{"compound": "hexagonal Y-Ru-Hg compound YRu₂Hg₃", "space_group": "P6/mmm, #191", "method": "DFT (r2SCAN)", "volume per atom [A^3/atom]": 21}
{"compound": "rhombohedral NdMgPO", "space_group": "R3̄m, #166", "system": "+1.6% biaxial strain parallel to (112̄0), zero out-of-plane strain", "method": "hybrid DFT (HSE06)", "maximum atom-resolved spin moment [Bohr magnetons]": 2.825}
{"compound": "tetragonal titanium niobium vanadium nitride (TiNbV₂N₄)", "space_group": "P4/mmm, #123", "system": "+2% biaxial strain parallel to (110), zero out-of-plane strain", "method": "PET-MAD-S 1.6 (machine-learned potential)", "energy difference ΔE with respect to the unstrained lattice [meV per atom]": 15.79, "mean in-plane normal stress in the tension-positive convention [GPa]": 12.72}
{"compound": "cubic scandium indium bromide (ScInBr₆)", "space_group": "Fm3̄m, #225", "method": "DFT (PBEsol)", "remark": "doubtful", "mean high-frequency relative permittivity": 4.695, "orientationally averaged refractive index in the long-wavelength limit": 2.167}
{"compound": "orthorhombic Ru-Co compound Ru₃Co", "space_group": "Immm, #71", "system": "constrained to the Fe₃Co lattice", "method": "DFT (PBEsol)", "total magnetic moment per atom [μB per atom]": 0.2}
{"compound": "orthorhombic IrCo₂GeSi₂", "space_group": "Amm2, #38", "method": "PET-OMat-S (machine-learned potential)", "frequency of the lowest Γ-point optical mode (negative values denote imaginary frequencies) [1/cm]": -46.37}
{"compound": "monoclinic calcium phosphide (CaP₄)", "space_group": "P2₁/c, #14", "method": "DFT (r2SCAN)", "conduction-band effective mass [m0]": 0.83}
{"compound": "orthorhombic Ta-W-Nb compound Ta₆W₅Nb", "space_group": "Immm, #71", "system": "-1.5% biaxial strain parallel to (001), zero out-of-plane strain", "method": "N12", "electronic density of states near the Fermi level (within about 0.4 eV) [states/eV per atom]": 0.849}